{"formula": "RbGaTe2", "sg": "P63/mmc", "xc": "WC", "remark": "doubtful", "density of states within about 0.2 eV of the Fermi energy [states/eV per atom]": 0.197}